Computed values

According to r²SCAN with HSE06 band edges, a tellurium substitutional on arsenic in Ca5Ga2As6 (Pbam) (Wyck. 4h, x/a = 0.16, y/b = 0.1, z/c = 0.5) has a ZPL (h⁺ capture at q = 0) of 0.52 eV, a Franck–Condon shift for hole capture at charge 0 of 0.40 eV, an average phonon energy for hole capture in charge state 0 of 19 meV, a lower limit of the Huang-Rhys parameter for hole capture at q = 0 of 20.6 and a classical barrier ΔE_b for non-radiative hole capture in the 0 charge state of 0.01 eV.

At the r²SCAN with HSE06 band edges level, Ta on Mo's site in scheelite-type BaMoO4 (I41/a) (remark: further charges may be stable) shows a ZPL energy for electron capture by the 0 charge state of 3.79 eV, a lattice relaxation energy for electron capture by the 0 charge state of 1.02 eV, a mean phonon energy of the q → q − 1 electron-capture transition with q = 0 of 51 meV, a HR factor S, lower limit (e⁻ capture, charge state 0) of 20.1, a classical activation energy for non-radiative electron capture by a centre of charge 0 of 1.87 eV and a luminescence peak if a centre of charge 0 captures an electron radiatively of 2.76 eV.